First-principles data

compound & space group & case & functional & remark & result \\
\hline
bare Ru(0001) & - & bis(ethylcyclopentadienyl)ruthenium adsorbed on a full inhibitor layer of butylphosphonic acid (bound by BuPO3H2 → PC4H10O3* + ½ H2; 5.7 per nm²), 1.57 nm² cell, gas at 10 Pa & transition-state theory on optB88-vdW//r2SCAN+rVV10 & not checked against measurements; the reference layer relaxed to a lower form; with estimated vibrations & log10 θ_mol,eq (fractional, non-reactive) at 250 °C -5.5 \\
chain-C6(ad) → 2 CCC(ad) on rhodium (211) & - & chain-C6: a chain of bare carbon atoms & rev-vdW-DF2 & not checked against measurements & ΔEr (each adsorbed species calculated separately) -0.05 eV \\
gas-phase reaction [GaEtCl2]2 → 2 GaEtCl2 & - & - & a collision-limit estimate on ωB97M(2)//PBE0-D3(BJ) & not checked against measurements & upper limit of log10 k∞ (k∞ in s⁻¹) at 200 °C 8.0; upper limit of log10 k∞ (k∞ in s⁻¹) at 300 °C 10.1; upper limit of log10 k∞ (k∞ in s⁻¹) at 400 °C 11.6 \\
insertion reaction TaBr5 + SiCl2 → Ta(SiBrCl2)Br4 in the gas phase & - & - & r2SCAN-D4//ωB97X-D3(BJ) & the same calculation in ωB97M-V missed its lab check on transition metals' reaction enthalpies; the bond is only partly broken in the product & ΔH_rxn at 298 K -123.7 kJ/mol \\
Be/Hf co-substituted AlN in the layered hexagonal phase, kept flat, with cation-site fractions of 16.7% and 16.7%, respectively & - & no applied stress, one SQS realization with cell contents Al32Be8Hf8N48 & GGA-PBEsol & not checked against measurements & unit-cell dimension a 3.316 Å; cell length c 4.303 Å \\
monolayer h-BN & - & reaction HfCl4 → HfCl3* + Cl* (dissociative adsorption), 1.35 nm² cell & transition-state theory on rev-vdW-DF2//r2SCAN+rVV10 & r2SCAN+rVV10 missed its lab check on barriers; the saddle may be that of another motion & base-10 logarithm of the forward reaction rate (s⁻¹ per vacant site) for the gaseous reactant at 1 Torr and 100 °C -29.8; base-10 logarithm of the forward reaction rate (s⁻¹ per vacant site) for the gaseous reactant at 1 Torr and 200 °C -23.5; base-10 logarithm of the forward reaction rate (s⁻¹ per vacant site) for the gaseous reactant at 1 Torr and 300 °C -19.4; base-10 logarithm of the forward reaction rate (s⁻¹ per vacant site) for the gaseous reactant at 1 Torr and 400 °C -16.4; log10 of the first-order rate constant in s⁻¹ for barrier crossing from the adsorbed state at 100 °C -23.0; log10 of the first-order rate constant in s⁻¹ for barrier crossing from the adsorbed state at 200 °C -15.7 \\
gaseous SnHBr3 & - & name: tribromohydridotin & binary-encounter-Bethe (BEB) theory on Hartree-Fock orbitals with an ωB97M-V threshold & not checked against measurements & ⟨σ_ion v⟩ for Maxwellian electrons at kT_e = 2 eV 3.5e-16 m³/s; ⟨σ_ion v⟩ for Maxwellian electrons at kT_e = 3 eV 3.4e-15 m³/s; ⟨σ_ion v⟩ for Maxwellian electrons at kT_e = 5 eV 2.3e-14 m³/s; ⟨σ_ion v⟩ for Maxwellian electrons at kT_e = 10 eV 1.2e-13 m³/s \\
ligand-exchange pathway from SiH3N(CH3)2 + AlI3 to SiH2IN(CH3)2 + AlHI2 in the gas phase & - & - & ωB97X-D3(BJ) & - & entropy of the singlet transition state relative to the separated reactants at 298 K and 1 bar -183.8 J/(mol K); change in zero-point energy on going from the free reactants to the singlet transition state 4.9 kJ/mol \\
Al & Fm-3m & freestanding 0.23 nm (111) film, 1 ML, T = 300 K, I ∥ [1-21] & r²SCAN & not checked against measurements & ballistic conductance per width G/W at -0.2 eV relative to the Fermi level 6.32 G₀/nm; ballistic conductance per width G/W at -0.1 eV relative to the Fermi level 6.56 G₀/nm; ballistic conductance per width G/W at +0.1 eV relative to the Fermi level 6.61 G₀/nm; ballistic conductance per width G/W at +0.2 eV relative to the Fermi level 6.50 G₀/nm \\
one Sn atom on a free-standing octahedral (1T) SnS2 monolayer missing one S atom from its upper face & - & - & RPBE on r2SCAN+rVV10 geometries & the same calculation in r2SCAN+rVV10 missed its lab check & penetration transition-state energy vs. free atom -0.32 eV; transition-state energy for passing through the sheet, relative to an adatom on the pristine sheet 1.62 eV \\
4H-SiC & - & calcium dopant on a silicon site, site 2a, first coordination shell 4 × C, average site–C distance 1.88 Å & r2SCAN with HSE06 band edges & - & most positive stable charge 1 e; lower limit of the stable charge states -2 e \\
HfN & Fm-3m & bound O–vacancy pair, with the vacancy on the N site,, O adjacent to 6 Hf & RPBE on rescaled r2SCAN geometries & not checked against measurements & interstitial O–vacancy binding energy without zero-point correction (positive = attractive) 3.24 eV; energy released when the vacancy captures an interstitial O atom (positive if exothermic, with r²SCAN zero-point correction) 3.30 eV \\
gas-phase dissociative ionization e⁻ + MeSO3H → SO2(OH)⁺ + CH3 + 2 e⁻ & - & parent molecule: methanesulfonic acid & B2GP-PLYP-D3(BJ)//ωB97X-D3(BJ) & not checked against measurements & thermodynamic threshold (T = 0 K) 12.74 eV \\
surface reaction CH3CH2C(O)CHCHCHCH(ads) + O(ads) → CH3CHC(O)CHCHCHCH(ads) + OH(ads) on Ni(111) & - & - & harmonic transition-state theory on rev-vdW-DF2 & this method missed its lab check on barriers; the barrier may be too low, as DFT didn't follow the whole path & log10 of the site-normalized forward rate constant in s⁻¹ at unit coverages, 200 °C 5.4; log10 of the site-normalized forward rate constant in s⁻¹ at unit coverages, 300 °C 6.6; log10 of the site-normalized forward rate constant in s⁻¹ at unit coverages, 400 °C 7.5 \\
bare TiN (100) substrate & - & C atom (bonded to H, 2 C and Co; one of 2 alike) of intact adsorbed CoCp(CO)2, surface coverage 0.86 nm⁻² & PBEsol ΔSCF on r2SCAN+rVV10 geometries & its lab check passed, but had no case like this; partly dissociated, with a bond stretched by over 18% & C 1s XPS peak position on a Fermi-referenced binding-energy scale calibrated with one measured line 284.45 eV \\
Os & P63/mmc & hydrogen interstitial migration, fastest diffusion direction [001], 1 bar H2, dilute limit assumed, tunneling and compound formation neglected & PBEsol + harmonic transition-state theory on rescaled r2SCAN geometries and vibrations & the same calculation in r2SCAN missed its lab check on activation energies & common logarithm of the permeability coefficient in atoms per metre per second at 100 °C 1.7; common logarithm of the permeability coefficient in atoms per metre per second at 400 °C 9.5; common logarithm of the permeability coefficient in atoms per metre per second at 800 °C 13.1 \\
h-BN-like bulk AlN (layers kept flat) with 2.08% cation-site Zn and 2.08% anion-site O substitution & - & no applied stress, one SQS realization with cell contents Al47ZnN47O & r2SCAN+rVV10 & - & CN_eff(Al) 4.7; average bond distance of Al to its bonded neighbors 1.944 Å; CN_eff(Zn) 4.8; average bond distance of Zn to its bonded neighbors 2.057 Å; CN_eff(N) 4.7; average bond distance of N to its bonded neighbors 1.945 Å \\
CH3CH(CH3)NC(CH3)NC(CH)CH3* dissociation into CH3CH(CH3)NC(CH3)N* and CH3CCH* on the Co/Si-terminated CoSi(100) surface & - & - & rev-vdW-DF2 & this method missed its lab check & activation energy from the adsorbed reactant 0.52 eV \\
Mo(OH)Cl4 adsorbed on the Mo/N-terminated (001) surface of β-Mo2N & - & - & r2SCAN+rVV10//rev-vdW-DF2 & the same calculation in rev-vdW-DF2 missed its lab check; may include the slab's own magnetism & formation energy ΔEf with respect to solid molybdenum and gaseous HCl, H2O and H2 -8.01 eV \\
Si in place of Hf at the head-to-tail 90° domain wall on (011) in polar orthorhombic (Pca21) HfO2 & - & a twin that exchanges b and c, by the operation (a,c,b), charge 0, defect at (0.5, 0.5, 0) of the non-polar parent's cell, one defect per 74 Å² of wall & LDA on r2SCAN+rVV10 geometries & not checked against measurements & magnitude of the energy change of the defect from one domain to the other 0.029 eV \\
a bilayer of MoSSe (S-Mo-Se from the bottom) on MoSe2 in AbA BaB stacking & - & sites lettered from the bottom, anions in capitals, strained to a common lattice & rev-vdW-DF2 in Quantum ESPRESSO on VASP's geometries & not checked against measurements; a Janus layer's step is sensitive to this code's pseudopotentials & electrostatic potential step Δφ across the slab (vacuum above minus below) 568.4 mV \\
gallium zinc oxide (amorphous, 1 Ga per 5 Zn) & - & Zn atom (neighbours O at 1.95, 1.95, 2.03 and 2.06 Å; nearest metal Ga at 2.72 Å; 4.51 Å from the defect) at interstitial H (charge 0; as H on metal; nearest metals Zn at 1.7 Å, Zn at 1.8 Å, Zn at 3.0 Å, Zn at 3.2 Å and Zn at 3.3 Å) & LAK on r2SCAN geometries & a learned potential made the glass; the isotropic part lacks core polarization; this form is never the stable one in HSE06 & ⁶⁷Zn isotropic hyperfine parameter A_iso -4.9 MHz; ⁶⁷Zn hyperfine principal value (smallest in magnitude) -4.0 MHz; principal ⁶⁷Zn HFCC (middle in magnitude) -5.0 MHz; ⁶⁷Zn hyperfine tensor eigenvalue of greatest magnitude -5.6 MHz \\
gaseous AlMe(OtBu)⁻ & - & singlet, anion of: (tert-butoxo)(methyl)aluminium & ωB97X-D3(BJ) & - & Hirshfeld charge of the aluminum atom -0.13 e; Hirshfeld partial charge on the methyl (Me) ligand -0.39 e; sum of Hirshfeld atomic charges over the tert-butoxido ligand -0.48 e \\
β-Ga2O3 & C2/m & Li on Ga's site, on the Ga site with 4 O neighbours at a mean 1.84 Å, net spin 3 μB at charge +1 and 2 μB at charge 0, in a metastable form at charge 0 & HSE & the spin is unsure; such energies were too low in their lab check & vertical emission energy for radiative capture of an electron by the defect in charge state +1 2.07 eV \\